Computed values

Co2Cu (P2/m) by MACE-MPA-0 (machine-learned potential) → shear modulus (Hill average) 84.25 GPa, Young's modulus (Hill average) 218.6 GPa, Poisson's ratio (Hill average) 0.298, longitudinal speed of sound in a polycrystal 5.725 km/s, transverse speed of sound in a polycrystal 3.073 km/s, elastic Debye temperature 455.9 K
SiGe5N8 (Pm), +3.6% shear strain between [001] and [010] by r2SCAN → energy relative to the unstrained cell 3.809 meV/atom, shear stress 2.792 GPa
Ga2 Se6 Sr3 (I4/mmm, #139) by MACE-MPA-0 (machine-learned potential) → elastic constant C11 47.25 GPa, elastic constant C12 47.84 GPa, elastic constant C13 26.41 GPa, elastic constant C33 83.71 GPa, elastic constant C44 -1.95 GPa
Hf11Mo (Immm) by r2SCAN → calculated band gap 0.00 eV
Li1 Lu1 Ni1 Pb1 (F4̄3m, #216), +1.5% isotropic strain within the (001) plane by LDA (remark: doubtful: the gap is so narrow that the bands may be inverted) → hole mass (harmonic mean over directions) 0.219 m_e
anhydrous phase B (Mg₁₄Si₅O₂₄), (001) biaxial strain, ε∥ = +2%, ε⊥ = 0 by optB86b-vdW → calculated band gap 4.70 eV
Co2 Cu3 Ni2 (Imm2, #44), -1.5% uniaxial deformation along [001] by MACE-MPA-0 (machine-learned potential) → volume 11.3 Å³/atom
NbWSe4 (Pm) by GFN1-xTB (tight binding) → lowest optical phonon at the zone centre (negative if imaginary) 90.51 cm⁻¹
Bi1 O6 Sr2 Ta1 (Fm3̄m, #225) by TPSS → formation energy -2.47 eV/atom
C₁₆H₂₂Br₆F₂Sb₂Sn (P1̄, #2) by rVV10 → volume 14.0 Å³/atom
S2 Sn3 Te4 (P3m1, #156), +3% uniaxial deformation along [112̄0] by mBEEF → density of states within about 0.2 eV of the Fermi level 0.310 states/eV per atom
Be2 Hg1 Te5 Zn2 (I4̄m2, #119) by PET-MAD-S 1.6+D3(BJ) (machine-learned potential) → volume 26.8 Å³/atom